Computed values

formula; space group; case; method; remark; ω_max(Γ) [cm^-1]
RhCo₃N; Pm3̄m; -; PET-OMat-S (machine-learned potential); without LO-TO splitting; 545
Ti₄MnMoNi₂; P4/mmm; -; hybrid DFT (HSE06); without LO-TO splitting; 355
Sc₅RhCu₄; P4/mmm; -; PET-OMAD-S (machine-learned potential); without LO-TO splitting; 259
BaSrZr2O6; R3m; -; DFT (r2SCAN); without LO-TO splitting; 828
Y2Mn3RuSi4; P-4m2; -; DFT (r2SCAN); without LO-TO splitting; 374
MoRu₅Si₄; P4/mmm; -; DFT (r2SCAN); without LO-TO splitting; 467
Ti₆Nb₃FeRu₂; Cmmm; -; PET-OMat-S (machine-learned potential); without LO-TO splitting; 296
FeIr₄Mg₃; P4/mmm; -; hybrid DFT (HSE06); without LO-TO splitting; 373
Y₃RuSn₃Ge₂; P6̄2m; -; DFT-PBEsol; without LO-TO splitting; 218
GeSb2S4; I-4m2; -; optB88-vdW; without LO-TO splitting; 210
C14H8S6; P21/c; at 3 GPa; PET-OMat-S+D3(BJ) (machine-learned potential); without LO-TO splitting; 3224
SnMgSSe; -; 2D sheet, +1.5% in-plane biaxial strain; DFT (r2SCAN); without LO-TO splitting; 418
VRh₈; I4/mmm; -; DFT-PBEsol; without LO-TO splitting; 250
Ta₃Ru₄Zn; R3̄m; -; DFT-PBEsol; without LO-TO splitting; 220
Sr₄AsBr₅; C2/m; -; PET-MAD-S 1.6 (machine-learned potential); without LO-TO splitting; 171
Ag₃C; P6₃22; -; DFT-PBEsol; without LO-TO splitting; 485
RbGdTe₂; R3̄m; -; DFT-PBEsol; without LO-TO splitting; 143
CoCu₈; I4/mmm; -; EAM (force field); without LO-TO splitting; 246
NaKIn2O2; Cm; -; MACE-MPA-0 (machine-learned potential); without LO-TO splitting; 343
Rb₂InBiBr₆; Fm3̄m; -; DFT-PBEsol; without LO-TO splitting; 152
CoPd2Cu3Sn6; P3m1; -; MACE-MPA-0 (machine-learned potential); without LO-TO splitting; 205
Co₅Ni₆Al; Immm; -; MACE-MPA-0 (machine-learned potential); without LO-TO splitting; 311
Cd₂SiTe₄; I4̄2m; -; AM05; without LO-TO splitting; 362
Pb₃Si; Pmma; -; MACE-MPA-0 (machine-learned potential); without LO-TO splitting; 269
SrPt₂Zn₃; C2/m; -; PET-OMat-S (machine-learned potential); without LO-TO splitting; 214
Co₄Ga₃Pb; R3̄m; -; DFT-PBEsol; without LO-TO splitting; 267
Pb₂ZnTe₃; Immm; -; DFT-PBEsol; without LO-TO splitting; 121
Zn₂AlNO₂; Cmc2₁; -; SevenNet-0+D3(BJ) (machine-learned potential); without LO-TO splitting; 759
Ti₂WP₂; P4/mbm; -; PET-MAD-S 1.6 (machine-learned potential); without LO-TO splitting; 389
MgBeZn₂O₄; I4̄2m; -; MACE-MPA-0 (machine-learned potential); without LO-TO splitting; 627
RbPuCO₅; P6₃/mmc; -; MACE-MPA-0 (machine-learned potential); without LO-TO splitting; 1458
PtNi₆Cu; P4/mmm; -; DFT-PBEsol; without LO-TO splitting; 285